Within HSE06 hybrid DFT, LaYO3 (R-3) is found to have a calculated band gap of 5.46 eV.
Within SCAN+rVV10, tetragonal N2 Sr1 Zr1 (P4/nmm, tetragonal) is found to have a calculated band gap of 1.67 eV.
tetragonal Nb1 O8 Sc1 Si2 (I-4m2, tetragonal) was studied in DFT-LDA, where its calculated band gap equals 3.09 eV.
Within HSE06 hybrid DFT, tetragonal Fe4 Si3 Zr1 (P4/mmm, tetragonal) (remark: doubtful) is found to have a calculated band gap of 0.62 eV.
Within HSE06 hybrid DFT, rutile germanium dioxide (sheared by +1.5% between the [001] and [100] axes) is found to have a calculated band gap of 3.85 eV. When unstrained GeO2 (rutile, P42/mnm) is measured, the band gap is 4.68 eV.
Within MGGAC, trirutile nickel tantalate is found to have a calculated band gap of 2.85 eV.
Within DD-r2SCANH, monoclinic Ge1 O8 Si1 Sn2 (C2/m, monoclinic) is found to have a calculated band gap of 4.75 eV.
rhombohedral N6 Ta3 Ti1 Zr2 (R32, rhombohedral) was studied in HSE06 hybrid DFT, where its calculated band gap equals 0.00 eV.